ZrW2O8, S(O) defect (1-fold site) in a sheet, sublattice concentration 1/24 by hybrid DFT (HSE06) => calculated widest gap near the Fermi level 3.755 eV, calculated gap between filled and empty levels 3.755 eV